DFT results

Compound & Case & Theory & Remark & Result \\
\hline
amorphous SiOCN containing 11 atomic percent hydrogen (modeled as Si$_{40}$O$_{40}$N$_{18}$C$_{10}$H$_{14}$) & reaction Si-O + CH3OH → Si-OCH3 + H-O of one molecule with one Si-O bond, single typical site: bond length 1.62 Å, Si under attack with 2 O and 2 N neighbors, departing O with 2 Si neighbors and a bond angle of 130° & r2SCAN+rVV10 & the glass is a bond-switching model & zero-point correction to the energy of the molecule beside the bond before it reacts (relative to the free gas and the empty glass) 0.11 eV; zero-point correction to the transition-state energy (relative to the free gas and the empty glass) 0.02 eV; zero-point correction to the reaction energy (from the free gas and the empty glass) 0.13 eV \\
regular-density glassy SiO$_{2}$ (structure created by bond switching) & reaction Si-O + HBr → Si-Br + H-O of one molecule with one Si-O bond, for one representative 1.6 Å Si–O bond, attacked Si coordinated by 4 O, leaving O by 2 Si, Si–O–Si angle 147° & r2SCAN+rVV10 & the glass is a bond-switching model & zero-point correction to the energy of the molecule beside the bond before it reacts (relative to the free gas and the empty glass) 0.05 eV \\
vitreous SrTiO$_{3}$ & reaction Sr-O + NH3 → Sr-NH2 + H-O of one molecule with one Sr-O bond, attack at Sr in 8-fold O coordination, breaking a typical 2.5 Å bond to O, which has 1 Ti and 3 Sr nearest neighbors and bond angles of 94°, 106° and 114° with that bond & r2SCAN+rVV10 & a learned potential made the glass; other bonds change too & zero-point correction to the energy of the molecule beside the bond before it reacts (relative to the free gas and the empty glass) 0.14 eV; zero-point correction to the transition-state energy (relative to the free gas and the empty glass) 0.04 eV; zero-point correction to the reaction energy (from the free gas and the empty glass) 0.07 eV \\
SiCO glass without hydrogen (carbon content 9 at.%, represented by Si$_{42}$C$_{10}$O$_{64}$) & reaction Si-O + HBr → Si-Br + H-O of one molecule with one Si-O bond, single typical site: bond length 1.66 Å, Si under attack with 3 O and 1 C neighbors, departing O with 2 Si neighbors and a bond angle of 129° & r2SCAN+rVV10 & the glass is a bond-switching model & zero-point correction to the energy of the molecule beside the bond before it reacts (relative to the free gas and the empty glass) 0.04 eV \\
a-SiO_x with x = 1.75 (simulation cell: Si$_{40}$O$_{70}$) & reaction Si-O + HBr → Si-Br + H-O of one molecule with one Si-O bond, one typical site, bond length 1.63 Å, attacked Si bound to 3 O and 1 Si, leaving O bound to 2 Si with a bond angle of 147° & r2SCAN+rVV10 & the glass is a bond-switching model & zero-point correction to the energy of the molecule beside the bond before it reacts (relative to the free gas and the empty glass) 0.07 eV \\
borophosphosilicate glass with three B and two P to 14 Si (modelled as Si28B6P4O75) & reaction B-O + CH3OH → B-OCH3 + H-O of one molecule with one B-O bond, at one 1.36 Å bond picked as typical, with the attacked B bonded to 3 O, and the leaving O to 1 B and 1 Si at an angle of 124° to the bond & r2SCAN+rVV10 & the glass is a bond-switching model & zero-point correction to the energy of the molecule beside the bond before it reacts (relative to the free gas and the empty glass) 0.05 eV; zero-point correction to the transition-state energy (relative to the free gas and the empty glass) -0.03 eV; zero-point correction to the reaction energy (from the free gas and the empty glass) 0.06 eV \\
amorphous silicon nitride with excess silicon and 13 at.% incorporated H (SiN:H, simulated as Si$_{52}$N$_{56}$H$_{16}$) & reaction Si-H + NH3 → Si-NH2 + H2 of one molecule with one Si-H bond, at one 1.48 Å bond picked as typical, with the attacked Si bonded to H at 1.48, N at 1.75, N at 1.77 and Si at 2.41 Å, and the leaving H to 1 Si & r2SCAN+rVV10 & the glass is a bond-switching model; other bonds change too & zero-point correction to the energy of the molecule beside the bond before it reacts (relative to the free gas and the empty glass) 0.17 eV; zero-point correction to the reaction energy (from the free gas and the empty glass, with the by-product removed to the gas) -0.12 eV \\
non-crystalline SiO$_{2}$ with 1 mol of OH per 6 mol of Si (simulation cell Si$_{36}$O$_{75}$H$_{6}$) & reaction Si-O + HBr → Si-Br + H-O of one molecule with one Si-O bond, for one representative 1.59 Å Si–O bond, attacked Si coordinated by 4 O, leaving O by 2 Si, Si–O–Si angle 172° & r2SCAN+rVV10 & the glass is a bond-switching model & zero-point correction to the energy of the molecule beside the bond before it reacts (relative to the free gas and the empty glass) 0.07 eV \\
amorphous hydrogenated silicon with 10 at.% hydrogen content (simulated as H$_{12}$Si$_{108}$) & reaction Si-H + NH3 → Si-NH2 + H2 of one molecule with one Si-H bond, cleaving one typical 1.5 Å bond, attacked Si center with r_Si–H = 1.50 Å and r_Si–Si = 2.30/2.32/2.32 Å, leaving H coordinated by 1 Si & r2SCAN+rVV10 & a learned potential made the glass; other bonds change too; some cells of the glass have a lower form & zero-point correction to the energy of the molecule beside the bond before it reacts (relative to the free gas and the empty glass) 0.11 eV \\
vitreous Y$_{2}$Si$_{2}$O$_{7}$ & reaction Si-O + NH3 → Si-NH2 + H-O of one molecule with one Si-O bond, attack at Si with 4 O nearest neighbors, breaking a typical 1.64 Å bond to O, which has 2 Si and 1 Y neighbors and bond angles of 101° and 121° with that bond & r2SCAN+rVV10 & a learned potential made the glass; other bonds change too; includes a lasting rearrangement of the glass & zero-point correction to the energy of the molecule beside the bond before it reacts (relative to the free gas and the empty glass) 0.15 eV; zero-point correction to the reaction energy (from the free gas and the empty glass) 0.08 eV \\
vitreous GeSe & reaction Ge-Se + NH3 → Ge-NH2 + H-Se of one molecule with one Ge-Se bond, one typical site, bond length 2.4 Å, attacked Ge bound to 2 Se and 2 Ge, leaving Se bound to 2 Ge with a bond angle of 96° & r2SCAN+rVV10 & a learned potential made the glass; other bonds change too & zero-point correction to the energy of the molecule beside the bond before it reacts (relative to the free gas and the empty glass) 0.10 eV \\
PSG with a 1:8 P:Si atomic ratio (modeled as Si$_{32}$P$_{4}$O$_{74}$) & reaction P=O + H2 → P(H)-OH of one molecule with one P=O bond, at an individual P=O group chosen for a low-lying transition state, bond distance 1.45 Å, target P bearing 4 O, the group's O linked to 1 P & r2SCAN+rVV10 & the glass is a bond-switching model & zero-point correction to the energy of the molecule beside the bond before it reacts (relative to the free gas and the empty glass) 0.12 eV; zero-point correction to the reaction energy (from the free gas and the empty glass) 0.31 eV \\
vitreous LaAlO$_{3}$ & reaction Al-O + CH3OH → Al-OCH3 + H-O of one molecule with one Al-O bond, at a single typical bond 1.75 Å long, where the attacked aluminum has 4 Al–O bonds and the leaving oxygen has 2 O–Al and 2 O–La bonds, the reacting one at 85°, 121° and 126° to the others & r2SCAN+rVV10 & a learned potential made the glass; other bonds change too & zero-point correction to the energy of the molecule beside the bond before it reacts (relative to the free gas and the empty glass) 0.14 eV \\
amorphous Si4O5N2 & reaction Si-N + HCl → Si-Cl + H-N of one molecule with one Si-N bond, at one 1.62 Å bond picked for a low transition state, with the attacked Si bonded to 4 N, and the leaving N to 2 Si at an angle of 142° to the bond & r2SCAN+rVV10 & a learned potential made the glass & zero-point correction to the energy of the molecule beside the bond before it reacts (relative to the free gas and the empty glass) 0.05 eV \\
vitreous WO$_{3}$ & reaction W-O + HF → W-F + H-O of one molecule with one W-O bond, at one 1.71 Å bond picked for a low transition state, with the attacked W bonded to 5 O, and the leaving O to 1 W & r2SCAN+rVV10 & a learned potential made the glass; its cells are open ones, with large voids & zero-point correction to the energy of the molecule beside the bond before it reacts (relative to the free gas and the empty glass) 0.06 eV \\
vitreous La$_{2}$O$_{3}$ & reaction La-O + NH3 → La-NH2 + H-O of one molecule with one La-O bond, one typical site: 2.34 Å bond, attacked La with 7 O neighbors, leaving O with 4 La neighbors, angles to the bond 96°, 102° and 102° & r2SCAN+rVV10 & a learned potential made the glass; other bonds change too & zero-point correction to the energy of the molecule beside the bond before it reacts (relative to the free gas and the empty glass) 0.10 eV \\